unsupported (-101) nanosheet comprising 8 cationic layers of m-ZrO<sub>2</sub> (P21/c), 2×1 cell, bare
functional: r²SCAN+rVV10
remark: not checked against measurements
magnitude of the in-plane relative cation–anion displacement in the middle of the slab: 0.040 angstrom
size of the out-of-plane polar shift between the cation and anion sublattices in the middle of the film: 0.000 angstrom

freestanding (001)-oriented film of TiO<sub>2</sub> in the α-PbO<sub>2</sub> structure (Pbcn, 5 cation layers thick), indexed on a 4.5 × 5.5 × 4.9 Å cell, bare
functional: r²SCAN+rVV10
remark: not checked against measurements
magnitude of the in-plane relative cation–anion displacement in the middle of the slab: 0.051 angstrom
size of the out-of-plane polar shift between the cation and anion sublattices in the middle of the film: 0.000 angstrom

a free-standing (010) film of 6 cation layers cut from monoclinic (P21/c) HfO2, at -3% biaxial strain, bare
functional: r²SCAN+rVV10
remark: not checked against measurements
magnitude of the in-plane relative cation–anion displacement in the middle of the slab: 0.025 angstrom
size of the out-of-plane polar shift between the cation and anion sublattices in the middle of the film: 0.000 angstrom